Calculated properties

Within r2SCAN+rVV10, Cd3Pr2Sb4 [P3m1] (remark: 4f moments left out) is found to have a net magnetic moment μ of 0.0 Bohr magnetons per atom.